Calculated properties

(3 1 1)-oriented L12 FeNi3 surface, t_film = 5.3 Å | DFT-LDA (remark: doubtful: it includes the strain energy of another functional's geometry) | surface energy γ 3.5 J/m^2